Relaxed structures from a DFT study of P on Sb's site at the Ga core of the 30° Shockley partial in GaSb (F-43m)

They can include metastable forms and reference structures, such as a clean host or a free molecule. Learned potentials proposed many of the starting structures, and made any amorphous part.

The defect in the dipole's cell (Ga288PSb287), relaxed in r2SCAN:
576
Lattice="23.1983 -21.2788 1.0439 21.9976 21.2788 -0.9209 0 0 17.3492" pbc="T T T"
Sb 13.516 10.183 -0.387
Ga 31.078 11.061 -0.316
Sb 18.608 6.64 -0.196
Sb 26.134 6.622 -0.166
Ga 21.119 7.512 -0.162
Ga 28.629 7.501 -0.23
Sb 21.088 10.167 -0.176
Sb 28.595 10.153 -0.23
Ga 23.595 11.046 -0.171
Ga 16.042 11.061 -0.25
Sb 16.067 13.727 -0.222
Ga 26.094 14.586 -0.165
Sb 23.716 3.084 -0.077
Ga 18.677 3.986 -0.125
Ga 26.21 3.97 -0.107
Sb 23.593 13.702 -0.132
Ga 18.593 14.597 -0.143
Sb 26.118 17.242 -0.084
Sb 18.654 17.255 -0.054
Ga 21.176 18.154 -0.026
Sb 14.02 -0.481 0.15
Ga 23.832 0.431 0.054
Ga 16.464 0.451 0.059
Ga 14.038 -3.144 0.304
Ga 29.069 -3.094 0.265
Sb 31.693 -7.499 0.434
Sb 34.233 -3.871 0.436
Ga 11.611 -6.827 0.5
Ga 34.21 -6.558 0.535
Sb 11.629 -4.214 0.508
Sb 9.081 -7.586 0.64
Ga 6.607 -3.134 0.772
Ga 36.779 -3.039 0.936
Sb 6.647 -0.455 0.934
Ga 4.21 0.478 1.048
Sb 44.59 -0.457 1.183
Ga 42.114 0.446 1.249
Sb 4.559 3.12 1.305
Sb 36.941 -0.399 1.416
Ga 7.116 3.988 1.375
Sb 7.177 6.65 1.478
Ga 37.31 4.047 1.618
Sb 37.35 6.688 1.647
Sb 34.828 3.202 1.736
Ga 9.714 7.501 1.692
Sb 12.36 3.046 1.832
Ga 32.38 7.523 1.765
Sb 32.353 10.172 1.807
Ga 12.255 11.1 1.754
Sb 14.812 6.638 1.864
Sb 29.896 6.63 1.925
Sb 17.311 10.181 1.935
Ga 27.344 11.034 1.948
Sb 10.367 -0.674 2.005
Sb 27.497 3.089 2.05
Ga 14.869 3.978 1.95
Ga 29.994 3.978 1.971
Sb 22.378 6.624 2.015
Ga 17.331 7.521 1.957
Ga 24.881 7.503 2.004
Sb 24.845 10.156 1.993
Ga 19.829 11.054 1.991
Sb 19.839 13.712 2.03
Sb 27.333 13.686 1.984
Ga 22.351 14.595 2.048
Sb 32.522 -0.436 2.13
Sb 19.948 3.093 2.068
Ga 22.451 3.971 2.079
Sb 22.398 17.253 2.137
Ga 24.905 18.15 2.113
Sb 25.135 -0.453 2.213
Ga 20.101 0.444 2.244
Ga 27.626 0.436 2.172
Ga 22.737 -17.268 2.338
Sb 17.613 -0.449 2.289
Ga 12.736 0.438 2.262
Sb 20.224 -18.165 2.362
Sb 22.823 -14.613 2.426
Ga 25.336 -13.727 2.439
Ga 22.831 -6.64 2.439
Sb 22.773 -3.986 2.37
Ga 17.756 -3.103 2.395
Ga 25.277 -3.105 2.374
Ga 17.842 -13.71 2.492
Sb 17.851 -11.06 2.518
Sb 25.364 -11.069 2.471
Ga 20.349 -10.177 2.471
Ga 27.88 -10.188 2.519
Sb 20.33 -7.524 2.454
Sb 27.876 -7.528 2.493
Ga 15.315 -6.664 2.533
Sb 15.274 -4.009 2.481
Sb 30.354 -3.98 2.478
Ga 32.863 -3.052 2.53
Ga 30.391 -6.639 2.576
Ga 10.337 -3.264 2.614
Ga 34.815 0.712 2.645
Sb 32.94 -11.096 2.685
Ga 12.851 -10.225 2.656
Sb 12.836 -7.583 2.691
Sb 35.476 -7.498 2.74
Ga 7.827 -6.717 2.825
Sb 7.842 -4.074 2.887
Ga 38.01 -6.654 2.986
Ga 8.108 0.45 2.994
Sb 38.066 -3.994 3.078
Ga 40.613 -3.128 3.172
Sb 3.044 -0.46 3.221
Ga 0.569 0.454 3.289
Sb 40.888 -0.474 3.406
Ga 38.423 0.391 3.513
Sb 8.427 3.067 3.53
Sb 38.531 3.083 3.731
Ga 36.115 7.557 3.837
Ga 10.995 3.885 3.923
Ga 33.63 4.157 3.927
Sb 10.993 6.576 3.894
Sb 33.597 6.765 3.961
Ga 13.514 7.503 4.006
Sb 13.516 10.183 3.952
Ga 31.104 11.036 4.004
Sb 31.216 3.086 4.145
Sb 18.601 6.634 4.143
Ga 28.644 7.511 4.104
Sb 28.605 10.162 4.103
Ga 16.039 11.063 4.093
Sb 16.058 13.729 4.128
Sb 16.156 3.092 4.163
Ga 18.673 3.977 4.218
Ga 26.229 3.968 4.218
Sb 26.15 6.622 4.166
Ga 21.115 7.509 4.177
Sb 21.089 10.166 4.161
Ga 23.597 11.047 4.167
Sb 23.604 13.706 4.203
Ga 18.583 14.597 4.204
Ga 26.109 14.591 4.172
Sb 26.155 17.251 4.25
Ga 31.282 0.406 4.311
Sb 23.732 3.088 4.252
Sb 18.636 17.255 4.302
Ga 21.155 18.151 4.321
Sb 28.812 -0.457 4.394
Sb 21.4 -0.448 4.399
Ga 16.296 0.447 4.428
Ga 23.887 0.437 4.376
Sb 23.978 -18.16 4.503
Ga 26.505 -17.263 4.522
Ga 21.513 -3.101 4.529
Sb 13.794 -0.476 4.544
Ga 19.012 -17.273 4.567
Sb 19.079 -14.615 4.641
Sb 26.588 -14.606 4.612
Ga 21.578 -13.725 4.605
Sb 21.597 -11.068 4.637
Ga 24.103 -10.184 4.636
Sb 24.088 -7.527 4.618
Ga 26.599 -6.651 4.646
Ga 19.078 -6.644 4.625
Sb 19.022 -3.991 4.561
Sb 26.545 -3.996 4.567
Ga 14.011 -3.126 4.644
Ga 29.051 -3.101 4.609
Ga 29.113 -13.726 4.679
Sb 29.153 -11.061 4.702
Ga 16.606 -10.181 4.697
Sb 16.585 -7.532 4.688
Sb 14.121 -11.089 4.79
Ga 31.679 -10.179 4.826
Sb 31.696 -7.502 4.77
Ga 11.549 -6.655 4.844
Sb 34.245 -3.88 4.768
Ga 34.217 -6.565 4.87
Sb 11.524 -3.983 4.86
Sb 9.079 -7.59 4.97
Ga 6.668 -3.148 5.106
Ga 36.813 -3.078 5.249
Sb 6.912 -0.48 5.212
Ga 34.902 0.707 5.161
Ga 4.41 0.451 5.339
Sb 44.503 -0.459 5.558
Ga 42.025 0.448 5.642
Sb 4.58 3.11 5.631
Sb 37.177 -0.461 5.697
Ga 7.126 3.98 5.693
Sb 7.186 6.645 5.803
Ga 37.341 4.062 5.913
Sb 34.87 3.208 6.049
Sb 37.365 6.699 5.986
Ga 9.719 7.5 6.022
Ga 12.253 11.102 6.092
Sb 12.321 3.027 6.188
Sb 14.799 6.621 6.206
Ga 32.36 7.568 6.166
Sb 32.346 10.204 6.176
Ga 14.848 3.954 6.295
Ga 29.95 3.982 6.297
Sb 22.385 6.624 6.35
Sb 29.887 6.635 6.27
Ga 17.321 7.51 6.296
Ga 24.888 7.499 6.336
Sb 17.308 10.172 6.272
Sb 24.848 10.152 6.329
Ga 19.827 11.047 6.327
Ga 27.348 11.026 6.287
Sb 27.33 13.677 6.327
Sb 32.755 -0.375 6.413
Sb 19.963 3.095 6.403
Sb 27.469 3.086 6.404
Ga 22.468 3.971 6.415
Sb 19.844 13.705 6.364
Ga 22.355 14.594 6.38
Ga 24.915 18.155 6.437
Ga 20.13 0.445 6.54
Sb 22.408 17.252 6.465
Sb 17.649 -0.452 6.56
Sb 25.107 -0.456 6.581
Ga 27.588 0.433 6.557
Sb 20.238 -18.165 6.724
Ga 22.746 -17.266 6.691
Sb 22.77 -3.987 6.713
Ga 17.76 -3.105 6.719
Ga 25.272 -3.108 6.716
Sb 22.822 -14.609 6.768
Ga 17.855 -13.703 6.824
Ga 25.332 -13.718 6.78
Sb 25.367 -11.06 6.809
Ga 20.353 -10.174 6.812
Sb 20.328 -7.521 6.799
Sb 27.887 -7.516 6.83
Ga 22.829 -6.641 6.781
Sb 15.279 -4.011 6.8
Sb 30.378 -3.956 6.809
Ga 12.569 0.421 6.763
Sb 17.855 -11.055 6.858
Ga 27.884 -10.178 6.859
Ga 15.322 -6.664 6.859
Ga 30.406 -6.622 6.909
Ga 32.892 -3.011 6.852
Sb 32.941 -11.098 7.022
Ga 12.854 -10.226 6.957
Sb 12.841 -7.585 6.955
Sb 35.47 -7.497 7.084
Ga 10.307 -3.261 7.139
Ga 7.827 -6.741 7.168
Ga 37.999 -6.644 7.338
Sb 7.821 -4.097 7.259
Sb 38.038 -3.979 7.447
Ga 40.583 -3.113 7.523
Sb 3.099 -0.453 7.482
Ga 7.936 0.477 7.499
Ga 0.622 0.455 7.568
Sb 10.289 -0.668 7.751
Sb 40.752 -0.45 7.804
Sb 8.388 3.09 7.885
Ga 38.263 0.486 7.958
Sb 38.502 3.145 8.082
Sb 10.983 6.583 8.235
Ga 36.115 7.568 8.176
Ga 10.974 3.897 8.272
Ga 33.645 4.022 8.291
Sb 33.63 6.672 8.294
Ga 13.508 7.505 8.344
Sb 13.515 10.184 8.288
Sb 28.599 10.149 8.447
Ga 31.087 11.045 8.364
Ga 16.041 11.061 8.43
Sb 16.175 3.089 8.497
Sb 31.187 3.12 8.48
Ga 18.68 3.985 8.548
Sb 18.609 6.639 8.478
Sb 26.139 6.62 8.511
Ga 21.122 7.511 8.512
Ga 28.635 7.497 8.45
Sb 21.09 10.166 8.499
Ga 23.597 11.044 8.502
Sb 16.066 13.727 8.462
Sb 23.595 13.701 8.542
Ga 18.591 14.599 8.533
Ga 26.095 14.584 8.509
Ga 31.429 0.478 8.569
Sb 23.729 3.085 8.602
Ga 26.228 3.968 8.577
Sb 26.12 17.24 8.59
Sb 18.652 17.257 8.625
Sb 21.347 -0.448 8.749
Sb 28.931 -0.444 8.696
Ga 23.839 0.432 8.73
Ga 16.464 0.451 8.733
Ga 21.174 18.155 8.651
Sb 23.993 -18.161 8.844
Sb 14.02 -0.482 8.824
Ga 19.009 -17.267 8.915
Ga 26.518 -17.265 8.854
Sb 26.594 -14.608 8.942
Ga 21.576 -13.723 8.946
Sb 19.007 -3.986 8.901
Sb 26.558 -3.984 8.903
Ga 21.501 -3.1 8.868
Ga 29.069 -3.094 8.94
Sb 19.075 -14.609 8.983
Ga 29.121 -13.736 9.011
Sb 21.602 -11.065 8.975
Sb 29.155 -11.068 9.038
Ga 16.596 -10.183 9.036
Ga 24.107 -10.18 8.976
Sb 16.569 -7.531 9.029
Sb 24.098 -7.523 8.955
Ga 19.064 -6.641 8.965
Ga 26.608 -6.641 8.982
Ga 14.039 -3.145 8.978
Sb 14.099 -11.063 9.129
Sb 31.691 -7.501 9.109
Sb 34.225 -3.873 9.11
Ga 31.678 -10.18 9.162
Ga 11.612 -6.83 9.173
Ga 34.208 -6.559 9.211
Sb 11.629 -4.216 9.182
Sb 9.085 -7.598 9.316
Ga 6.609 -3.137 9.445
Ga 36.766 -3.022 9.612
Sb 6.648 -0.457 9.608
Ga 4.211 0.478 9.722
Sb 44.584 -0.456 9.86
Ga 42.105 0.447 9.928
Sb 4.561 3.12 9.98
Ga 7.117 3.989 10.05
Sb 36.914 -0.376 10.105
Sb 7.177 6.651 10.153
Ga 37.318 4.061 10.292
Sb 37.354 6.699 10.331
Ga 9.714 7.503 10.367
Ga 12.255 11.103 10.429
Sb 12.361 3.046 10.505
Sb 34.83 3.259 10.519
Sb 14.813 6.638 10.537
Ga 32.378 7.53 10.485
Sb 32.353 10.176 10.508
Ga 14.869 3.978 10.623
Sb 29.896 6.63 10.613
Ga 17.332 7.52 10.631
Sb 17.312 10.179 10.61
Ga 27.345 11.033 10.623
Sb 10.367 -0.675 10.678
Sb 19.949 3.093 10.742
Ga 29.996 3.977 10.696
Sb 22.379 6.624 10.69
Ga 24.882 7.502 10.679
Sb 24.846 10.156 10.668
Ga 19.829 11.054 10.664
Sb 19.841 13.712 10.704
Sb 27.334 13.685 10.658
Ga 22.352 14.595 10.721
Sb 32.541 -0.422 10.834
Ga 27.639 0.435 10.849
Sb 27.501 3.089 10.752
Ga 22.453 3.971 10.752
Sb 22.4 17.253 10.811
Ga 24.907 18.15 10.787
Sb 25.144 -0.452 10.889
Ga 12.736 0.438 10.936
Ga 20.101 0.444 10.917
Ga 22.74 -17.268 11.031
Sb 22.775 -3.984 11.046
Sb 17.613 -0.449 10.963
Sb 20.229 -18.166 11.071
Sb 22.824 -14.613 11.104
Ga 25.337 -13.726 11.116
Sb 25.365 -11.067 11.147
Ga 20.352 -10.174 11.146
Sb 20.331 -7.521 11.13
Ga 22.833 -6.638 11.115
Ga 17.756 -3.103 11.07
Ga 25.279 -3.104 11.051
Ga 17.846 -13.704 11.166
Sb 17.854 -11.056 11.193
Ga 27.881 -10.186 11.194
Sb 27.878 -7.525 11.169
Ga 15.315 -6.663 11.21
Sb 15.275 -4.008 11.156
Sb 30.356 -3.974 11.154
Ga 32.865 -3.044 11.207
Ga 12.851 -10.223 11.332
Ga 30.393 -6.634 11.251
Ga 10.338 -3.264 11.288
Sb 32.94 -11.095 11.361
Sb 12.836 -7.581 11.366
Sb 35.476 -7.495 11.416
Ga 34.809 0.767 11.383
Ga 7.829 -6.72 11.498
Sb 7.843 -4.076 11.56
Ga 38.005 -6.637 11.664
Ga 8.109 0.45 11.667
Sb 38.052 -3.97 11.76
Ga 40.605 -3.122 11.847
Sb 3.045 -0.46 11.894
Ga 0.571 0.454 11.962
Sb 40.874 -0.468 12.085
Ga 38.408 0.402 12.195
Sb 8.43 3.067 12.204
Sb 38.476 3.089 12.435
Ga 36.111 7.566 12.521
Ga 10.998 3.885 12.597
Sb 10.994 6.576 12.568
Sb 13.517 10.183 12.626
Sb 33.608 6.743 12.677
Ga 13.515 7.503 12.68
Ga 31.098 11.048 12.691
Sb 16.154 3.092 12.836
Ga 33.72 4.124 12.794
Sb 18.601 6.632 12.817
Sb 26.147 6.623 12.844
Ga 28.641 7.514 12.786
Sb 21.089 10.166 12.835
Sb 28.602 10.165 12.781
Ga 23.597 11.048 12.84
Ga 16.039 11.066 12.766
Sb 16.059 13.734 12.799
Ga 26.109 14.592 12.845
Sb 23.723 3.087 12.93
Sb 31.262 3.092 12.861
Ga 18.671 3.976 12.89
Ga 26.216 3.969 12.902
Ga 21.114 7.509 12.85
Sb 23.605 13.706 12.877
Ga 18.584 14.599 12.876
Sb 26.156 17.252 12.923
Ga 23.885 0.436 13.048
Ga 31.288 0.414 13.009
Sb 18.636 17.257 12.973
Ga 21.156 18.152 12.994
Sb 28.817 -0.454 13.075
Sb 21.398 -0.449 13.072
Ga 16.296 0.447 13.102
Sb 23.988 -18.161 13.186
Ga 26.512 -17.262 13.2
Sb 19.021 -3.992 13.236
Sb 26.549 -3.994 13.244
Ga 21.512 -3.102 13.204
Sb 13.793 -0.475 13.218
Ga 18.974 -17.274 13.264
Sb 19.072 -14.618 13.317
Sb 26.591 -14.605 13.288
Ga 21.574 -13.727 13.282
Sb 21.594 -11.07 13.312
Ga 24.101 -10.184 13.312
Sb 24.089 -7.527 13.294
Ga 19.077 -6.645 13.3
Ga 26.6 -6.648 13.322
Ga 14.011 -3.125 13.319
Ga 29.056 -3.097 13.287
Ga 29.115 -13.724 13.355
Sb 29.155 -11.059 13.377
Ga 16.606 -10.182 13.374
Sb 16.584 -7.533 13.364
Sb 31.697 -7.497 13.445
Sb 34.241 -3.875 13.443
Sb 14.121 -11.083 13.468
Ga 31.68 -10.175 13.501
Ga 11.549 -6.652 13.52
Ga 34.218 -6.562 13.547
Sb 11.524 -3.982 13.535
Sb 9.076 -7.581 13.649
Ga 6.668 -3.147 13.777
Ga 36.789 -3.034 13.926
Sb 6.914 -0.479 13.885
Ga 34.897 0.925 13.913
Ga 4.413 0.451 14.012
Sb 44.505 -0.458 14.23
Ga 42.027 0.449 14.313
Sb 4.588 3.109 14.306
Sb 37.131 -0.402 14.382
Ga 7.132 3.98 14.368
Sb 7.189 6.645 14.478
Ga 37.135 3.998 14.596
P 34.874 3.232 14.688
Sb 37.326 6.651 14.661
Ga 9.722 7.501 14.697
Ga 12.256 11.103 14.766
Sb 12.321 3.027 14.863
Sb 14.799 6.621 14.88
Sb 29.889 6.635 14.946
Ga 32.362 7.577 14.854
Sb 17.308 10.172 14.943
Sb 32.342 10.211 14.857
Ga 14.849 3.954 14.969
Ga 29.945 3.979 14.979
Sb 22.38 6.625 15.024
Ga 17.322 7.509 14.969
Ga 24.882 7.502 15.011
Sb 24.844 10.155 15.004
Ga 19.827 11.047 15
Ga 27.343 11.03 14.962
Sb 19.845 13.706 15.036
Sb 27.327 13.68 15.002
Sb 32.781 -0.319 15.107
Sb 19.954 3.094 15.077
Sb 27.462 3.086 15.08
Ga 22.456 3.972 15.088
Ga 22.356 14.594 15.054
Sb 22.409 17.252 15.137
Ga 24.916 18.155 15.111
Sb 17.647 -0.453 15.234
Ga 20.127 0.444 15.213
Ga 27.574 0.433 15.228
Sb 25.097 -0.46 15.254
Sb 20.232 -18.165 15.399
Ga 22.743 -17.263 15.365
Sb 22.823 -14.608 15.442
Sb 22.766 -3.993 15.388
Ga 17.759 -3.106 15.394
Ga 25.268 -3.111 15.391
Ga 12.569 0.422 15.438
Ga 17.826 -13.741 15.499
Ga 25.334 -13.714 15.455
Sb 17.838 -11.082 15.533
Sb 25.37 -11.056 15.484
Ga 20.337 -10.191 15.486
Ga 27.889 -10.17 15.534
Sb 20.32 -7.534 15.473
Sb 27.895 -7.507 15.505
Ga 15.322 -6.664 15.535
Ga 22.822 -6.649 15.456
Sb 15.278 -4.011 15.475
Sb 30.397 -3.932 15.485
Ga 32.917 -2.972 15.528
Ga 12.851 -10.222 15.635
Sb 12.84 -7.583 15.631
Ga 30.416 -6.604 15.584
Sb 32.943 -11.096 15.696
Sb 35.472 -7.496 15.757
Ga 7.822 -6.73 15.844
Ga 10.307 -3.259 15.814
Sb 7.818 -4.089 15.934
Ga 37.999 -6.633 16.003
Sb 38.037 -3.965 16.105
Ga 40.585 -3.111 16.194
Sb 3.102 -0.453 16.155
Ga 0.625 0.455 16.239
Ga 7.936 0.477 16.174
Sb 10.29 -0.667 16.427
Sb 40.762 -0.45 16.474
Ga 38.276 0.48 16.627
Sb 8.39 3.09 16.561
Sb 38.442 3.14 16.729
Ga 33.757 3.931 16.756
Ga 36.106 7.564 16.844
Ga 10.975 3.897 16.947
Sb 10.984 6.583 16.91
Sb 33.648 6.608 16.936
Ga 13.509 7.505 17.018
Sb 31.246 3.123 17.116
Ga 31.396 0.48 17.234
Sb 16.173 3.089 17.172
Sb 21.342 -0.451 17.423
Sb 28.909 -0.445 17.368
Sb 23.999 -18.161 17.512
Ga 26.522 -17.264 17.525
Ga 21.498 -3.103 17.542
Ga 18.963 -17.269 17.565
Sb 26.596 -14.607 17.615
Ga 21.571 -13.727 17.618
Sb 21.597 -11.069 17.649
Ga 24.104 -10.182 17.649
Sb 24.096 -7.525 17.629
Ga 19.061 -6.644 17.639
Sb 19.005 -3.989 17.575
Sb 26.558 -3.986 17.576
Sb 19.067 -14.614 17.656
Ga 29.123 -13.735 17.684
Sb 29.156 -11.067 17.712
Ga 16.592 -10.189 17.709
Sb 16.567 -7.537 17.703
Ga 26.607 -6.642 17.656
Sb 14.096 -11.067 17.803
Ga 31.68 -10.178 17.836
